DFT-r2SCAN run on rhombohedral AgCuAl2 in R3m (remark: doubtful) finished: average Fermi velocity = 8.529 10⁵ m/s
DFT-r2SCAN run on GaAlSb2 in Cm (remark: doubtful) finished: average Fermi velocity = 9.287 10⁵ m/s
DFT-r2SCAN run on hexagonal Ti2SiGe in P-6m2 finished: average Fermi velocity = 3.817 10⁵ m/s
DFT-PBE run on L12 Fe3Pt (remark: doubtful) finished: average Fermi velocity = 3.081 10⁵ m/s
DFT-PBE run on trigonal In2NAs in P3m1 (remark: doubtful) finished: average Fermi velocity = 3.728 10⁵ m/s
DFT (LDA) run on cubic TiCo2Mn in Fm-3m finished: average Fermi velocity = 2.929 10⁵ m/s, largest local spin magnetic moment μ_spin = 2.752 Bohr magnetons
DFT-PBEsol run on L12 ScIn3 (remark: doubtful) finished: average Fermi velocity = 5.948 10⁵ m/s
DFT-PBEsol run on rock-salt cerium monosulfide finished: average Fermi velocity = 1.334 10⁵ m/s
DFT-PBEsol run on tetragonal Zr2Au in I4/mmm finished: average Fermi velocity = 4.321 10⁵ m/s
DFT-PBE run on orthorhombic barium monosilicide in Cmcm (remark: doubtful) finished: average Fermi velocity = 2.896 10⁵ m/s
revPBE run on hcp gadolinium metal finished: average Fermi velocity = 3.398 10⁵ m/s, largest local spin magnetic moment μ_spin = 7.818 Bohr magnetons [observed: ordered moment 6.44 μB (single crystal, for Gd, local 4f moment by spin density integration, below saturation at unstated measurement temperature, excludes conduction electron polarization, polarized neutron diffraction)]
DFT-PBE run on cubic holmium mononitride in Fm-3m finished: average Fermi velocity = 0.877 10⁵ m/s, largest local spin magnetic moment μ_spin = 3.948 Bohr magnetons [observed: ordered moment 8.9 μB (rock salt, for Ho)]